When adsorbed SiI(CH3)3 on Cu(111) is calculated with RPBE//rev-vdW-DF2 (remark: the same calculation in rev-vdW-DF2 missed its lab check), the adsorption energy, with more negative values meaning stronger binding is 0.25 eV and the energy of formation from CH4(g), SiH4(g), HI(g) and H2(g) is 0.46 eV. When SiF2I2 adsorbed on Si-terminated C49-TiSi2(021) (axes a < c < b) is calculated with r2SCAN+rVV10//rev-vdW-DF2 (remark: the same calculation in rev-vdW-DF2 missed its lab check), the adsorption energy, with more negative values meaning stronger binding is -0.45 eV and the energy of formation from HF(g), SiH4(g), HI(g) and H2(g) is -4.44 eV. When F adatom on Mo(110) already carrying 6.2 O atoms/nm² (1.12 nm² cell) is calculated with r2SCAN+rVV10//rev-vdW-DF2 (remark: the same calculation in rev-vdW-DF2 missed its lab check on clean surfaces), the adsorption energy, with more negative values meaning stronger binding is -5.18 eV and the adsorption energy relative to that on the clean surface (positive = destabilized) is -0.04 eV. We ran ωB97M-V//r2SCAN+rVV10 on Mo(CO)6 on OH-terminated hexagonal La2O3(0001) with 10.0 OH per square nanometre (coverage 0.83 per nm², intact) (remark: not checked against measurements; one of several forms of this termination; the surface is metastable, as it has a lower form; a bond of the surface opens) and found that its Ead (negative values indicate attraction to the surface) is -1.02 eV. We ran HSE06-D3//r2SCAN+rVV10 on MoF6 adsorbed on a free monolayer of MoS2 (coverage 0.72 per nm², intact) (remark: not checked against measurements; the gap nearly closes, so it's sensitive to the cell and method) and found that its Ead (negative values indicate attraction to the surface) is -0.43 eV. We ran vdW-DF2 on SiH2(NMe2)2 adsorbed on bare Ir(111) (coverage 0.98 per nm², intact) (remark: the same calculation in r2SCAN+rVV10 missed its lab check; at best metastable, as a reacted form is lower in r2SCAN+rVV10) and found that its Ead (negative values indicate attraction to the surface) is -0.77 eV. We ran rev-vdW-DF2 on SiI4 on H-covered Ru(0001) (θ_H = 1 ML, fcc hollows) (coverage 0.99 per nm², intact) (remark: not checked against measurements; at best metastable, as a reacted form is lower in r2SCAN+rVV10) and found that its Ead (negative values indicate attraction to the surface) is -0.56 eV. When SiMe2(NMe2)2 adsorbed on bare cubic TaN(100), distorted (coverage 0.65 per nm², intact) is calculated with r2SCAN+rVV10 (remark: this method missed its lab check; partly dissociated, with a bond stretched by over 18%; the thin slab distorts; the surface is metastable, as it has a lower form), the Ead (negative values indicate attraction to the surface) is -2.51 eV. We ran RPBE//rev-vdW-DF2 on AlCpCl2 adsorbed on Al-terminated γ-TiAl(110) (remark: the same calculation in rev-vdW-DF2 missed its lab check) and found that its adsorption energy, with more negative values meaning stronger binding is -0.83 eV and its formation energy relative to Al(s), CH4(g), HCl(g) and H2(g) is 3.60 eV. When Ta(NtBu)(NEt2)3 adsorbed on fluorinated wurtzite ZnO(10-10), with 11.9 F per nm² (coverage 0.50 per nm², intact) is calculated with rev-vdW-DF2//r2SCAN+rVV10 (remark: not checked against measurements; the surface is metastable, as it has a lower form; a bond of the surface opens), the Ead (negative values indicate attraction to the surface) is -2.01 eV. When chlorotrimethylsilane on the clean Al(111) surface (coverage 0.91 per nm², intact) is calculated with rev-vdW-DF2 (remark: the same calculation in r2SCAN+rVV10 missed its lab check), the Ead (negative values indicate attraction to the surface) is -0.40 eV. When SiMe3(NHSiMe3) adsorbed on Si0.5Ge0.5(100)-(2×1), with one H on each dimer atom (coverage 0.82 per nm², intact) is calculated with RPBE-D3//r2SCAN+rVV10 (remark: not checked against measurements; one random arrangement of the alloy), the Ead (negative values indicate attraction to the surface) is -0.52 eV.